Relaxed structures from a DFT study of Y on W's site beside an adatom of H in free-standing monolayer 2H-WS2

They can include metastable forms and reference structures, such as a clean host or a free molecule. Learned potentials proposed many of the starting structures, and made any amorphous part.

A slab (HS72W35Y, charge +1, net moment 3 μB), relaxed in HSE06:
109
Lattice="18.9535 0 0 -9.4768 16.4142 0 0 0 19" pbc="T T F"
S 6.323 1.827 7.341
S 9.472 1.826 7.341
S 12.62 1.827 7.349
S -0.007 2.062 7.296
S 4.743 4.562 7.342
S 7.895 4.558 7.342
S 11.047 4.558 7.342
S 14.199 4.566 7.343
S -1.605 4.651 7.331
S 1.597 4.651 7.328
S -3.168 7.317 7.337
S -0.002 7.331 7.337
S 3.163 7.317 7.339
S 6.317 7.29 7.341
S 9.471 7.287 7.342
S 12.628 7.291 7.339
S -4.724 10.012 7.337
S -1.574 10.034 7.336
S 1.575 10.035 7.339
S 4.723 10.013 7.344
S 7.893 10.015 7.349
S 11.054 10.013 7.343
S -6.251 12.698 7.331
S -3.129 12.747 7.337
S 6.25 12.699 7.337
S 0.001 12.76 7.339
S 3.132 12.751 7.348
S -7.695 15.377 7.297
S -4.65 15.471 7.328
S -1.558 15.495 7.338
S 1.557 15.497 7.345
S 4.647 15.478 7.338
S 3.146 1.816 7.369
S 15.794 1.826 7.374
S 9.479 12.763 7.373
S 7.707 15.392 7.371
Y 0.05 0.028 8.897
W 9.472 0.002 8.905
W 4.742 2.738 8.901
W 7.897 2.735 8.902
W 11.043 2.737 8.905
W 14.198 2.747 8.907
W -1.601 2.873 8.904
W 1.595 2.874 8.902
W -0.004 5.524 8.902
W 3.174 5.506 8.902
W 6.318 5.471 8.902
W 9.471 5.468 8.902
W 12.624 5.474 8.902
W 15.77 5.508 8.902
W -1.584 8.225 8.901
W 1.58 8.224 8.903
W 4.738 8.202 8.905
W 7.892 8.194 8.905
W 11.053 8.195 8.902
W 14.21 8.204 8.901
W -3.146 10.93 8.901
W -0.001 10.942 8.903
W 3.144 10.93 8.908
W 6.293 10.904 8.913
W 9.478 10.922 8.907
W 12.656 10.903 8.902
W -7.79 13.59 8.904
W -4.694 13.649 8.902
W 7.791 13.556 8.915
W -1.565 13.67 8.902
W 1.561 13.672 8.908
W 4.696 13.654 8.914
W -6.19 16.358 8.902
W -3.121 16.409 8.901
W 3.113 16.412 8.914
W 6.159 16.383 8.915
S 3.147 1.817 10.433
S 15.792 1.842 10.444
S 9.491 12.754 10.445
S 6.322 1.827 10.461
S 9.469 1.827 10.466
S 12.616 1.835 10.468
S -0.005 2.063 10.51
S 4.743 4.561 10.461
S 7.895 4.558 10.461
S 11.046 4.561 10.462
S 14.198 4.572 10.464
S -1.604 4.654 10.474
S 1.597 4.651 10.475
S -3.168 7.318 10.465
S -0.003 7.33 10.466
S 3.161 7.314 10.467
S 6.317 7.286 10.466
S 9.474 7.285 10.462
S 12.629 7.291 10.463
S -4.723 10.011 10.465
S -1.575 10.033 10.467
S 1.57 10.032 10.47
S 4.717 10.005 10.472
S 7.897 10.007 10.468
S 11.059 10.009 10.464
S -6.248 12.698 10.474
S -3.13 12.746 10.466
S 3.124 12.746 10.473
S 6.243 12.69 10.493
S -0.004 12.758 10.47
S -7.692 15.378 10.509
S 7.722 15.4 10.483
S -4.65 15.471 10.475
S -1.562 15.495 10.467
S 1.546 15.496 10.472
S 4.635 15.475 10.494
H 7.228 15.114 11.704

A slab (HS72W35Y, charge +1, net moment 1 μB), relaxed in HSE06:
109
Lattice="18.9535 0 0 -9.4768 16.4142 0 0 0 19" pbc="T T F"
S 6.335 1.833 7.735
S 9.477 1.829 7.735
S 12.619 1.833 7.735
S 0 2.104 7.718
S 4.751 4.573 7.746
S 7.902 4.567 7.738
S 11.052 4.568 7.738
S 14.203 4.573 7.746
S -3.163 7.317 7.748
S 3.164 7.317 7.748
S 6.321 7.298 7.74
S 9.477 7.296 7.738
S 12.633 7.298 7.74
S -4.718 10.013 7.738
S -1.571 10.026 7.746
S 1.572 10.027 7.746
S 4.719 10.013 7.738
S 7.895 10.022 7.734
S 11.059 10.022 7.735
S -6.243 12.699 7.721
S -3.123 12.745 7.735
S 3.124 12.745 7.734
S 6.244 12.7 7.721
S 0 12.753 7.739
S 9.477 12.771 7.743
S -7.678 15.384 7.665
S 7.679 15.384 7.665
S -4.639 15.476 7.721
S -1.553 15.494 7.733
S 1.554 15.494 7.733
S 4.64 15.476 7.722
S 3.163 1.834 7.758
S 15.791 1.834 7.758
S -1.605 4.647 7.753
S 1.605 4.647 7.752
S 0 7.315 7.762
Y 0.001 0.026 9.181
W 6.364 0.001 9.295
W 9.477 0.002 9.297
W 12.59 0.002 9.295
W 4.756 2.74 9.3
W 7.906 2.743 9.297
W 11.048 2.743 9.297
W 14.197 2.74 9.3
W -1.638 2.86 9.317
W 1.638 2.86 9.317
W 0 5.509 9.328
W 3.186 5.511 9.315
W 6.329 5.481 9.302
W 9.477 5.476 9.298
W 12.625 5.481 9.302
W 15.768 5.511 9.315
W -1.583 8.221 9.317
W 1.583 8.221 9.317
W 4.743 8.209 9.306
W 7.899 8.207 9.298
W 11.055 8.207 9.298
W 14.211 8.208 9.306
W -6.296 10.91 9.296
W -3.145 10.932 9.305
W 0 10.94 9.309
W 3.146 10.933 9.305
W 6.297 10.91 9.296
W 9.477 10.942 9.289
W -7.799 13.608 9.274
W 7.799 13.609 9.274
W -4.69 13.654 9.292
W -1.562 13.671 9.301
W 1.563 13.671 9.301
W 4.691 13.654 9.292
W -6.198 16.369 9.28
W 6.2 16.37 9.28
S 3.181 1.812 10.839
S 15.771 1.813 10.839
S 9.477 12.786 10.813
S 6.338 1.828 10.857
S 9.477 1.829 10.858
S 12.616 1.828 10.857
S 4.763 4.565 10.864
S 7.905 4.565 10.859
S 11.049 4.565 10.859
S 14.191 4.565 10.864
S -1.623 4.651 10.893
S 1.624 4.652 10.893
S -3.174 7.323 10.877
S 0 7.326 10.884
S 3.174 7.323 10.877
S 6.328 7.299 10.864
S 9.477 7.297 10.858
S 12.626 7.299 10.864
S -4.727 10.02 10.867
S -1.576 10.037 10.875
S 1.577 10.037 10.875
S 4.728 10.021 10.867
S 7.901 10.029 10.854
S 11.053 10.029 10.854
S -6.26 12.717 10.856
S 6.261 12.717 10.855
S -3.131 12.753 10.864
S 0 12.762 10.869
S 3.132 12.754 10.864
S -7.725 15.417 10.851
S 7.726 15.418 10.852
S -4.655 15.479 10.857
S -1.557 15.498 10.862
S 1.558 15.498 10.862
S 4.656 15.48 10.857
S 0.001 2.177 11.044
H -0.002 0.835 11.335

A slab (HS72W35Y, charge +1, net moment 1 μB), relaxed in HSE06:
109
Lattice="18.9535 0 0 -9.4768 16.4142 0 0 0 19" pbc="T T F"
S 6.326 1.825 7.346
S 9.472 1.824 7.35
S -0.002 2.081 7.294
S 4.746 4.563 7.349
S 7.896 4.557 7.349
S 11.047 4.557 7.349
S 14.198 4.566 7.347
S -1.606 4.662 7.332
S 1.601 4.663 7.332
S -3.168 7.32 7.342
S -0.001 7.336 7.344
S 3.165 7.32 7.347
S 6.317 7.289 7.35
S 9.471 7.285 7.349
S 12.628 7.29 7.345
S -4.722 10.011 7.342
S -1.572 10.035 7.345
S 1.575 10.036 7.349
S 11.055 10.01 7.346
S -6.249 12.694 7.338
S -3.125 12.745 7.342
S 6.247 12.69 7.348
S 0.002 12.759 7.349
S -7.689 15.376 7.299
S -4.644 15.47 7.333
S -1.557 15.493 7.346
S 4.638 15.474 7.344
S 3.147 1.823 7.369
S 12.618 1.825 7.355
S 15.794 1.828 7.373
S 4.72 10.01 7.353
S 7.89 10.011 7.356
S 3.129 12.748 7.357
S 9.476 12.753 7.368
S 7.695 15.383 7.383
S 1.554 15.495 7.353
Y 0.041 0.038 8.869
W 9.472 0.001 8.914
W 4.743 2.735 8.905
W 7.897 2.735 8.91
W 11.043 2.737 8.912
W 14.199 2.745 8.91
W -1.601 2.88 8.901
W 1.6 2.881 8.9
W -0.003 5.528 8.906
W 3.176 5.51 8.909
W 6.319 5.47 8.91
W 9.472 5.466 8.909
W 12.624 5.474 8.907
W 15.77 5.511 8.906
W -1.584 8.226 8.909
W 1.581 8.225 8.912
W 4.739 8.201 8.915
W 7.894 8.192 8.913
W 11.052 8.194 8.907
W 14.21 8.204 8.907
W -3.146 10.93 8.908
W 0 10.942 8.913
W 3.145 10.929 8.919
W 6.291 10.897 8.922
W 9.479 10.92 8.909
W 12.657 10.898 8.906
W -7.8 13.596 8.9
W -4.69 13.647 8.905
W 7.801 13.55 8.915
W -1.565 13.669 8.911
W 1.561 13.671 8.918
W 4.693 13.652 8.922
W -6.197 16.356 8.899
W -3.119 16.41 8.907
W 3.111 16.411 8.921
W 6.156 16.382 8.916
S 3.143 1.82 10.433
S 15.796 1.844 10.443
S 9.491 12.748 10.446
S 6.321 1.825 10.468
S 9.469 1.827 10.474
S 12.617 1.835 10.474
S -0.004 2.064 10.495
S 4.744 4.559 10.467
S 7.896 4.557 10.469
S 11.048 4.561 10.469
S 14.199 4.57 10.467
S -1.604 4.656 10.476
S 1.598 4.654 10.478
S -3.169 7.318 10.471
S -0.004 7.33 10.473
S 3.162 7.314 10.477
S 6.319 7.285 10.475
S 9.475 7.284 10.47
S 12.629 7.291 10.469
S -4.724 10.011 10.472
S -1.577 10.033 10.475
S 1.571 10.031 10.48
S 4.717 10.003 10.483
S 7.899 10.006 10.473
S 11.06 10.009 10.468
S -6.253 12.699 10.469
S -3.131 12.746 10.474
S 3.125 12.746 10.483
S 6.247 12.688 10.494
S -0.004 12.757 10.48
S -7.703 15.384 10.489
S 7.721 15.399 10.472
S -4.653 15.471 10.475
S -1.563 15.494 10.475
S 1.546 15.496 10.482
S 4.635 15.475 10.498
H 7.254 15.128 11.706

A slab (HS72W35Y), relaxed in HSE06:
109
Lattice="18.9535 0 0 -9.4768 16.4142 0 0 0 19" pbc="T T F"
S 0.009 2.08 7.324
S -7.67 15.382 7.324
S 3.138 1.811 7.402
S 6.322 1.826 7.379
S 9.471 1.824 7.384
S 12.613 1.824 7.389
S 15.765 1.833 7.388
S -1.61 4.646 7.371
S 4.743 4.562 7.379
S 7.894 4.557 7.383
S 11.045 4.558 7.381
S 14.197 4.571 7.379
S 1.602 4.68 7.361
S -3.166 7.321 7.371
S -0.003 7.339 7.372
S 3.165 7.326 7.38
S 6.316 7.29 7.384
S 9.47 7.286 7.381
S 12.629 7.291 7.38
S -4.719 10.011 7.371
S -1.571 10.036 7.378
S 1.577 10.039 7.382
S 4.721 10.017 7.385
S 7.886 10.011 7.388
S 11.058 10.009 7.379
S -6.258 12.697 7.371
S -3.122 12.741 7.372
S 6.26 12.702 7.387
S 9.47 12.736 7.387
S 0.006 12.76 7.382
S 3.136 12.753 7.389
S 7.676 15.375 7.36
S -4.622 15.461 7.361
S -1.549 15.492 7.38
S 1.559 15.494 7.385
S 4.653 15.484 7.387
Y 9.465 16.407 8.839
W 9.477 -0.001 8.947
W 15.669 0.002 8.941
W 4.732 2.732 8.932
W 7.893 2.734 8.942
W 11.041 2.74 8.945
W 14.196 2.747 8.94
W -1.618 2.825 8.922
W 1.569 2.889 8.919
W -3.183 5.516 8.934
W -0.003 5.534 8.933
W 3.179 5.513 8.938
W 6.315 5.468 8.942
W 9.471 5.468 8.942
W 12.623 5.472 8.939
W -4.739 8.207 8.938
W -1.584 8.224 8.939
W 1.577 8.227 8.943
W 4.738 8.207 8.946
W 7.894 8.192 8.945
W 11.051 8.195 8.939
W -6.291 10.899 8.934
W -3.146 10.93 8.939
W 0.001 10.943 8.946
W 9.477 10.92 8.94
W -7.839 13.6 8.922
W -4.685 13.644 8.933
W 7.837 13.569 8.941
W -1.563 13.666 8.943
W -6.191 16.328 8.919
W -3.113 16.41 8.938
W 3.147 10.934 8.951
W 6.29 10.902 8.953
W 1.566 13.672 8.951
W 4.699 13.656 8.951
W 3.11 16.41 8.953
S 3.123 1.803 10.444
S 6.313 1.825 10.497
S 9.468 1.827 10.505
S 12.616 1.834 10.504
S 15.777 1.848 10.482
S 0.003 2.035 10.48
S -1.605 4.632 10.488
S 4.738 4.554 10.497
S 7.893 4.557 10.501
S 11.047 4.562 10.502
S 14.202 4.574 10.496
S 1.594 4.66 10.5
S -3.166 7.317 10.503
S -0.006 7.33 10.505
S 3.161 7.318 10.506
S 6.317 7.285 10.505
S 9.475 7.286 10.502
S 12.63 7.292 10.497
S -4.723 10.013 10.504
S -1.576 10.032 10.505
S 1.572 10.034 10.512
S 4.719 10.01 10.516
S 7.897 10.008 10.504
S 11.063 10.011 10.496
S -6.268 12.707 10.488
S -3.132 12.743 10.505
S 6.265 12.702 10.514
S 9.489 12.739 10.482
S -0.001 12.758 10.512
S 3.134 12.752 10.515
S -7.712 15.398 10.48
S 7.735 15.409 10.531
S -4.644 15.464 10.5
S -1.558 15.493 10.506
S 1.552 15.495 10.516
S 4.656 15.488 10.514
H 7.124 15.055 11.676

A slab (HS72W35Y, net moment 2 μB), relaxed in HSE06:
109
Lattice="18.9535 0 0 -9.4768 16.4142 0 0 0 19" pbc="T T F"
S -0.007 2.061 7.311
S -1.605 4.656 7.346
S 1.596 4.654 7.342
S -7.701 15.392 7.311
S 3.142 1.813 7.389
S 6.323 1.823 7.36
S 9.473 1.823 7.362
S 12.622 1.823 7.369
S 15.798 1.823 7.39
S 4.742 4.559 7.359
S 7.895 4.556 7.361
S 11.049 4.557 7.363
S 14.201 4.563 7.362
S -3.169 7.321 7.355
S -0.002 7.334 7.353
S 3.164 7.319 7.354
S 6.318 7.29 7.36
S 9.473 7.286 7.361
S 12.629 7.292 7.36
S -4.727 10.019 7.356
S -1.576 10.037 7.356
S 1.575 10.038 7.357
S 4.724 10.018 7.36
S 7.89 10.014 7.369
S 11.057 10.013 7.367
S -6.277 12.715 7.368
S -3.135 12.748 7.358
S 6.276 12.714 7.368
S 9.481 12.74 7.384
S 0.001 12.761 7.359
S 3.138 12.752 7.366
S 7.706 15.404 7.372
S -4.652 15.469 7.352
S -1.559 15.493 7.36
S 1.559 15.496 7.366
S 4.647 15.474 7.359
Y 0.043 0.01 8.908
W 9.474 -0.001 8.925
W 4.741 2.733 8.917
W 7.896 2.734 8.92
W 11.046 2.736 8.924
W 14.202 2.742 8.924
W -1.596 2.875 8.916
W 1.592 2.876 8.915
W -3.182 5.511 8.918
W -0.003 5.528 8.916
W 3.172 5.508 8.916
W 6.316 5.469 8.918
W 9.472 5.467 8.92
W 12.627 5.473 8.92
W -1.584 8.226 8.918
W 1.58 8.225 8.918
W 4.737 8.206 8.92
W 7.894 8.192 8.922
W 11.052 8.193 8.921
W 14.21 8.209 8.92
W -6.295 10.908 8.924
W -3.149 10.932 8.921
W 0 10.943 8.921
W 3.147 10.932 8.925
W 6.291 10.905 8.93
W 9.476 10.918 8.929
W -7.853 13.601 8.931
W 7.849 13.569 8.941
W -4.696 13.652 8.924
W -1.567 13.668 8.923
W 1.565 13.67 8.927
W 4.699 13.654 8.932
W -6.205 16.348 8.921
W -3.121 16.409 8.921
W 3.116 16.41 8.934
W 6.175 16.371 8.925
S 3.141 1.816 10.446
S 6.32 1.825 10.479
S 9.47 1.826 10.484
S 12.621 1.833 10.487
S 15.802 1.836 10.453
S -0.006 2.062 10.519
S 4.74 4.559 10.475
S 7.894 4.557 10.478
S 11.048 4.561 10.48
S 14.203 4.569 10.48
S -1.602 4.655 10.487
S 1.595 4.653 10.489
S -3.167 7.32 10.482
S -0.002 7.332 10.482
S 3.162 7.316 10.481
S 6.315 7.286 10.48
S 9.473 7.284 10.481
S 12.631 7.291 10.48
S -4.724 10.016 10.487
S -1.576 10.034 10.484
S 1.572 10.033 10.485
S 4.718 10.009 10.489
S 7.89 10.005 10.485
S 11.062 10.007 10.482
S -6.271 12.712 10.485
S -3.134 12.746 10.487
S 3.131 12.746 10.491
S 6.265 12.699 10.498
S 9.494 12.727 10.485
S -0.003 12.757 10.488
S -7.702 15.399 10.534
S 7.74 15.396 10.509
S -4.653 15.471 10.492
S -1.562 15.493 10.486
S 1.55 15.494 10.492
S 4.645 15.473 10.508
H 7.165 15.096 11.689

A slab (HS72W35Y), relaxed in HSE06:
109
Lattice="18.9535 0 0 -9.4768 16.4142 0 0 0 19" pbc="T T F"
S 3.184 1.847 7.719
S 6.338 1.832 7.708
S 9.477 1.83 7.707
S 12.616 1.832 7.708
S 15.77 1.847 7.719
S 0 2.086 7.663
S -1.604 4.619 7.734
S 1.604 4.618 7.735
S 4.751 4.578 7.719
S 7.903 4.57 7.709
S 11.051 4.57 7.709
S 14.203 4.578 7.719
S -3.159 7.311 7.72
S 0 7.301 7.735
S 3.159 7.311 7.72
S 6.321 7.301 7.714
S 9.477 7.302 7.712
S 12.633 7.301 7.713
S -4.715 10.01 7.712
S -1.57 10.02 7.718
S 1.57 10.02 7.718
S 4.715 10.01 7.712
S 7.898 10.031 7.708
S 11.056 10.031 7.708
S -6.226 12.692 7.69
S -3.12 12.745 7.704
S 3.12 12.745 7.705
S 6.226 12.692 7.69
S 0 12.751 7.71
S 9.477 12.802 7.731
S -7.69 15.378 7.658
S 7.691 15.378 7.659
S -4.653 15.488 7.701
S -1.554 15.492 7.701
S 1.554 15.492 7.701
S 4.654 15.488 7.702
Y 0.001 0.074 9.171
W -7.757 13.622 9.248
W 7.758 13.622 9.248
W 3.254 0 9.254
W 9.477 -0.002 9.266
W 15.7 0 9.255
W 4.763 2.747 9.272
W 7.907 2.746 9.267
W 11.047 2.746 9.267
W 14.191 2.747 9.272
W 1.652 2.807 9.287
W 17.302 2.808 9.287
W 0 5.494 9.299
W 3.183 5.509 9.287
W 6.332 5.482 9.274
W 9.477 5.479 9.269
W 12.622 5.482 9.273
W 15.771 5.509 9.287
W -4.738 8.205 9.278
W -1.581 8.213 9.289
W 1.581 8.213 9.289
W 4.738 8.205 9.278
W 7.898 8.214 9.271
W 11.055 8.214 9.27
W -6.294 10.909 9.268
W -3.14 10.932 9.276
W 0 10.936 9.28
W 3.14 10.932 9.276
W 6.294 10.909 9.268
W 9.477 10.957 9.261
W -4.684 13.652 9.263
W -1.562 13.672 9.27
W 1.562 13.672 9.27
W 4.684 13.652 9.263
W -3.108 16.411 9.264
W 3.108 16.411 9.264
S 3.205 1.827 10.825
S 6.343 1.826 10.825
S 9.477 1.829 10.825
S 12.611 1.826 10.825
S 15.749 1.827 10.825
S 4.764 4.571 10.836
S 7.907 4.566 10.83
S 11.047 4.566 10.83
S 14.19 4.571 10.836
S -3.169 7.316 10.85
S 6.328 7.301 10.834
S 9.477 7.302 10.828
S 12.626 7.301 10.834
S -4.722 10.017 10.836
S -1.574 10.032 10.846
S 1.574 10.032 10.846
S 4.723 10.017 10.836
S 7.903 10.038 10.826
S 11.051 10.038 10.826
S -6.241 12.71 10.831
S 6.241 12.71 10.831
S -3.127 12.754 10.835
S 0 12.761 10.837
S 3.127 12.754 10.835
S 9.477 12.819 10.77
S -7.723 15.407 10.815
S 7.723 15.408 10.815
S -4.664 15.49 10.819
S -1.557 15.497 10.833
S 1.557 15.497 10.833
S 4.665 15.491 10.819
S -1.624 4.623 10.853
S 1.623 4.623 10.853
S 0 7.311 10.854
S 3.169 7.316 10.85
S -0.001 2.15 11.016
H -0.007 0.819 11.342

A slab (HS72W35Y), relaxed in HSE06:
109
Lattice="18.9535 0 0 -9.4768 16.4142 0 0 0 19" pbc="T T F"
S -0.004 2.072 7.316
S -7.678 15.383 7.312
S 3.149 1.811 7.394
S 6.325 1.824 7.373
S 9.472 1.824 7.376
S 12.617 1.825 7.379
S 15.783 1.827 7.387
S 4.743 4.562 7.37
S 7.895 4.557 7.374
S 11.047 4.558 7.374
S 14.199 4.568 7.37
S -1.608 4.659 7.358
S 1.6 4.663 7.353
S -3.168 7.324 7.365
S -0.002 7.338 7.363
S 3.164 7.322 7.367
S 6.317 7.289 7.374
S 9.472 7.286 7.373
S 12.629 7.292 7.372
S -4.723 10.016 7.366
S -1.573 10.037 7.369
S 1.575 10.038 7.371
S 4.722 10.016 7.373
S 7.889 10.012 7.379
S 11.058 10.011 7.375
S -6.265 12.705 7.371
S -3.128 12.746 7.369
S 6.266 12.705 7.375
S 9.479 12.738 7.386
S 0.003 12.761 7.373
S 3.134 12.751 7.378
S 7.69 15.391 7.381
S -4.638 15.466 7.361
S -1.554 15.492 7.373
S 1.556 15.495 7.377
S 4.641 15.476 7.371
Y 0.038 -0.001 8.871
W 9.475 0 8.939
W 4.738 2.735 8.927
W 7.896 2.735 8.934
W 11.044 2.738 8.937
W 14.201 2.745 8.931
W -1.6 2.858 8.916
W 1.585 2.872 8.916
W -3.184 5.515 8.927
W -0.003 5.533 8.924
W 3.176 5.511 8.928
W 6.316 5.469 8.932
W 9.471 5.468 8.933
W 12.626 5.472 8.931
W -1.583 8.226 8.93
W 1.579 8.226 8.932
W 4.737 8.206 8.934
W 7.895 8.192 8.935
W 11.052 8.194 8.932
W 14.212 8.209 8.931
W -6.292 10.904 8.932
W -3.147 10.931 8.933
W 0 10.943 8.936
W 3.147 10.932 8.939
W 6.29 10.903 8.941
W 9.477 10.919 8.935
W -7.843 13.598 8.928
W -4.691 13.648 8.931
W 7.841 13.566 8.94
W -1.565 13.668 8.937
W 1.565 13.671 8.941
W 4.697 13.653 8.941
W -6.196 16.347 8.922
W -3.115 16.409 8.933
W 3.111 16.411 8.944
W 6.176 16.387 8.928
S 3.138 1.81 10.449
S 6.318 1.826 10.491
S 9.47 1.827 10.497
S 12.621 1.835 10.496
S 15.793 1.838 10.461
S -0.007 2.047 10.496
S -1.604 4.648 10.487
S 4.739 4.559 10.488
S 7.894 4.558 10.492
S 11.048 4.562 10.493
S 14.203 4.571 10.489
S 1.595 4.651 10.493
S -3.167 7.319 10.494
S -0.003 7.331 10.495
S 3.161 7.316 10.496
S 6.316 7.286 10.494
S 9.474 7.285 10.494
S 12.631 7.291 10.491
S -4.724 10.015 10.498
S -1.575 10.033 10.497
S 1.572 10.033 10.5
S 4.719 10.009 10.503
S 7.893 10.007 10.495
S 11.062 10.009 10.491
S -6.269 12.71 10.489
S -3.133 12.745 10.499
S 3.132 12.748 10.504
S 6.263 12.699 10.506
S 9.494 12.733 10.483
S -0.001 12.758 10.503
S -7.706 15.397 10.514
S 7.737 15.398 10.504
S -4.65 15.47 10.498
S -1.56 15.493 10.5
S 1.55 15.495 10.506
S 4.647 15.478 10.51
H 7.172 15.098 11.688

A slab (HS72W35Y, charge -1, net moment 1 μB), relaxed in r2SCAN+rVV10:
109
Lattice="19.0199 0 0 -9.5099 16.4717 0 0 0 19" pbc="T T F"
S 6.354 1.837 7.748
S 9.511 1.834 7.746
S 12.667 1.837 7.748
S 0.001 2.067 7.696
S 7.928 4.583 7.747
S 11.092 4.583 7.747
S 6.341 7.325 7.75
S 9.51 7.326 7.747
S 12.679 7.325 7.748
S -4.733 10.05 7.745
S 4.735 10.05 7.746
S 7.923 10.066 7.743
S 11.097 10.066 7.743
S -6.267 12.754 7.729
S -3.137 12.794 7.742
S 0.001 12.799 7.746
S 3.139 12.795 7.742
S 6.269 12.754 7.73
S -7.726 15.445 7.667
S 7.728 15.446 7.669
S -4.68 15.544 7.739
S -1.563 15.548 7.741
S 1.564 15.548 7.741
S 4.682 15.544 7.74
S 3.186 1.843 7.763
S 15.837 1.843 7.763
S -1.604 4.629 7.763
S 1.606 4.628 7.764
S 4.763 4.589 7.756
S 14.258 4.589 7.754
S -3.169 7.335 7.753
S 0.001 7.328 7.765
S 3.17 7.335 7.754
S -1.576 10.06 7.751
S 1.577 10.059 7.751
S 9.51 12.834 7.76
Y 0.002 0.029 9.224
W 9.511 -0.002 9.309
W 1.64 2.816 9.327
W 4.772 2.754 9.316
W 7.933 2.753 9.309
W 11.088 2.753 9.309
W 14.249 2.754 9.315
W 17.382 2.818 9.327
W -3.187 5.525 9.324
W 0.001 5.515 9.333
W 3.188 5.524 9.325
W 6.349 5.499 9.314
W 9.51 5.498 9.31
W 12.672 5.499 9.313
W -4.753 8.237 9.315
W -1.585 8.244 9.324
W 1.586 8.244 9.324
W 4.754 8.237 9.316
W 7.926 8.242 9.309
W 11.095 8.242 9.309
W -6.315 10.955 9.307
W -3.153 10.972 9.314
W 0.001 10.977 9.317
W 3.155 10.973 9.314
W 6.317 10.954 9.307
W 9.51 10.99 9.301
W -7.82 13.675 9.289
W -4.709 13.705 9.305
W -1.569 13.72 9.311
W 1.57 13.72 9.311
W 4.71 13.705 9.306
W 7.821 13.676 9.29
W -6.251 16.466 9.3
W -3.127 16.466 9.308
W 3.128 16.467 9.308
W 6.252 16.466 9.3
S 9.511 12.845 10.825
S 3.205 1.828 10.87
S 6.359 1.832 10.872
S 9.511 1.834 10.872
S 12.662 1.833 10.872
S 15.818 1.83 10.87
S -1.62 4.638 10.897
S 1.62 4.637 10.898
S 4.774 4.586 10.881
S 7.932 4.581 10.874
S 11.089 4.582 10.874
S 14.247 4.586 10.879
S -3.177 7.342 10.889
S 0 7.339 10.893
S 3.178 7.342 10.89
S 6.348 7.327 10.877
S 9.511 7.328 10.871
S 12.674 7.327 10.876
S -4.74 10.057 10.879
S -1.579 10.068 10.886
S 1.58 10.068 10.887
S 4.742 10.057 10.88
S 7.929 10.072 10.868
S 11.093 10.073 10.867
S -6.281 12.766 10.873
S -3.143 12.8 10.878
S 0.001 12.805 10.881
S 3.145 12.8 10.879
S 6.282 12.766 10.873
S -7.759 15.468 10.891
S -4.69 15.543 10.869
S 4.691 15.544 10.87
S 7.761 15.469 10.89
S -1.565 15.55 10.878
S 1.566 15.55 10.878
S 0.001 2.123 11.049
H -0.011 0.764 11.333

A slab (HS72W35Y, charge -1, net moment 1 μB), relaxed in r2SCAN+rVV10:
109
Lattice="19.0199 0 0 -9.5099 16.4717 0 0 0 19" pbc="T T F"
S 0.001 2.055 7.326
S -7.728 15.444 7.325
S 3.155 1.821 7.41
S 6.342 1.83 7.387
S 9.505 1.83 7.388
S 12.665 1.83 7.393
S 15.837 1.837 7.406
S -1.609 4.646 7.384
S 4.756 4.577 7.387
S 7.922 4.573 7.389
S 11.087 4.574 7.389
S 14.253 4.582 7.391
S 1.601 4.665 7.376
S -3.176 7.341 7.382
S 3.173 7.344 7.384
S 6.338 7.316 7.389
S 9.505 7.314 7.39
S 12.675 7.317 7.389
S -0.003 7.353 7.381
S -4.74 10.05 7.382
S -1.579 10.068 7.383
S 1.58 10.07 7.384
S 4.74 10.053 7.387
S 7.918 10.052 7.395
S 11.095 10.051 7.391
S -6.291 12.754 7.384
S -3.143 12.791 7.381
S 0.002 12.804 7.383
S 3.148 12.798 7.388
S 6.291 12.757 7.386
S 9.51 12.795 7.406
S 7.737 15.447 7.363
S -4.668 15.524 7.375
S -1.563 15.546 7.383
S 1.567 15.549 7.386
S 4.685 15.54 7.386
Y 0.014 0.006 8.907
W 4.752 2.743 8.947
W -1.618 2.829 8.949
W 1.585 2.865 8.942
W -0.003 5.542 8.949
W 3.183 5.527 8.95
W -7.868 13.654 8.949
W -4.711 13.697 8.949
W -6.235 16.411 8.942
W -3.131 16.463 8.949
W 7.922 2.743 8.951
W 11.084 2.746 8.953
W 14.251 2.751 8.955
W -3.187 5.529 8.951
W 6.337 5.488 8.951
W 9.505 5.487 8.952
W 12.67 5.491 8.952
W -4.755 8.235 8.951
W 4.752 8.235 8.953
W 7.921 8.225 8.955
W 11.091 8.226 8.952
W -1.588 8.251 8.95
W 1.583 8.252 8.951
W -6.314 10.946 8.951
W 6.313 10.947 8.959
W -3.158 10.969 8.95
W 0 10.98 8.951
W 3.157 10.972 8.954
W 9.508 10.965 8.956
W 7.862 13.63 8.956
W -1.571 13.715 8.95
W 1.572 13.719 8.954
W 4.718 13.704 8.954
W -0.001 16.468 8.952
W 3.128 16.464 8.958
W 6.226 16.464 8.956
S 3.15 1.818 10.478
S 6.339 1.829 10.512
S 9.503 1.83 10.516
S 12.662 1.834 10.518
S 15.839 1.848 10.504
S 0.002 2.037 10.544
S -1.606 4.643 10.515
S 4.754 4.573 10.512
S 7.921 4.572 10.514
S 11.087 4.575 10.516
S 14.254 4.586 10.514
S 1.599 4.657 10.519
S -3.175 7.341 10.52
S 3.171 7.34 10.519
S 6.337 7.313 10.517
S 9.507 7.313 10.516
S 12.676 7.317 10.515
S -0.004 7.351 10.519
S 4.735 10.048 10.523
S 7.92 10.047 10.519
S 11.099 10.05 10.514
S -4.739 10.05 10.52
S -1.58 10.068 10.518
S 1.578 10.069 10.52
S -6.29 12.758 10.515
S -3.144 12.792 10.519
S -0.001 12.803 10.52
S 3.145 12.796 10.521
S 6.285 12.752 10.527
S 9.521 12.791 10.505
S -7.744 15.453 10.545
S -4.676 15.526 10.519
S -1.566 15.546 10.518
S 1.56 15.547 10.522
S 4.676 15.539 10.527
S 7.769 15.467 10.554
H 7.116 15.089 11.675
